Calculated properties

rigid-ion Morse (force field) predicts that ZrSiGeO6 (space group P2) has a mean atomic volume of 19 Å³ per atom.
GGA-PBEsol gives Ti3Hf2C2N3 (space group Cm) an average DOS within approximately ±0.2 eV of the Fermi level of 0.304 states/eV per atom.
r²SCAN predicts that PbCdS2 (space group I4/mcm) (on the lattice of PbHgS2) has an average nearest-neighbor distance of 2.740 Å and an average Cd-site bond length (4 nearest neighbors) of 2.595 Å.
GGA-PBEsol predicts that tetragonal PbTiO3 (space group P4mm) has a density of 7.997 g/cm³, an average nearest-neighbor distance of 1.999 Å and a lattice parameter along the a axis of 3.875 Å. As measured, it has a density of 7.9 g/cm³ (single crystal) and a = 3.905, c = 4.152 Å (tetragonal, 298 K).
GGA-PBEsol predicts that a sheet of Ge4SeS7 (on the lattice of Sn4SeS7) has an average nearest-neighbor distance of 2.485 Å, a thickness excluding van der Waals radii of 2.795 Å and an average Ge-site bond length (6 nearest neighbors) of 2.499 Å.
r²SCAN gives MnGeS2 (space group C2/m) (-1.5% biaxial strain in the (001) plane, other dimensions held) a net magnetization of 0.0 μB per atom.
MACE-MPA-0 (machine-learned potential) predicts that In6PAs5 (space group Cm) has a G_VRH of 21.82 GPa, a Young's modulus (Voigt–Reuss–Hill average) of 57.86 GPa, a Poisson's ratio (Hill) of 0.326, a HV (empirical estimate) of 3.295 GPa, a polycrystalline P-wave velocity of 4.032 km/s and a shear sound speed (polycrystalline) of 2.049 km/s.
HSEsol gives the lead iron niobium oxide Pb2FeNbO6 (space group Pmm2) (ferromagnetic configuration) a maximum site-projected spin moment of 4.243 μ_B. When PbFe0.5Nb0.5O3 (alloy, rhombohedral perovskite, R3) is measured, the ordered moment is 2.55 μB (polycrystal, for Fe, 4.2 K, neutron diffraction).
GGA-PBE gives Ti3Co3Ge2Si (space group P-6) ((0001) plane strained biaxially by +2%, remaining dimensions unchanged) an average DOS within approximately ±0.2 eV of the Fermi level of 0.858 states/eV per atom.
GGA-PBE gives the cesium thallium vanadium phosphide Cs4TlVP4 (space group I222) a formation enthalpy of -0.5 eV atom⁻¹.
GGA-PBEsol predicts that Sb2GaP3 (space group Imm2) has a G_VRH of 27.12 GPa, a Young's modulus (Voigt–Reuss–Hill average) of 62.75 GPa, a Poisson's ratio (Hill) of 0.157, a polycrystalline P-wave velocity of 3.548 km/s, a shear sound speed (polycrystalline) of 2.263 km/s and a Debye temperature from elastic constants of 267.4 K.
Stillinger-Weber (force field) predicts that Hg3ZnSe2TeS (space group Pm) ((001) plane strained biaxially by +2%, remaining dimensions unchanged) has an energy relative to the unstrained structure of 8.580 meV per atom and a direction-averaged in-plane stress σip (positive for tension) of 2.444 GPa.
MACE-MPA-0 (machine-learned potential) predicts that the bismuth titanium aluminum oxide Bi3TiAl2O9 (space group P4/mmm) (at a pressure of 4 GPa) has a mean atomic volume of 11 Å³ per atom.
SevenNet-l3i5 (machine-learned potential) predicts that Sc2Co2N3Cl3 (space group P-6m2) (remark: not the ground state) has a bulk elastic modulus of 90 GPa.
MACE-MPA-0 (machine-learned potential) gives Bi4PO4Cl (space group C2/m) (-3% biaxial strain in the (001) plane, other dimensions held) an energy relative to the unstrained structure of 16.46 meV per atom and a direction-averaged in-plane stress σip (positive for tension) of -4.712 GPa.
rigid-ion Morse (force field) gives the magnesium cobalt oxide MgCo3O4 (space group Amm2) (remark: not the ground state) a bulk elastic modulus of 107 GPa.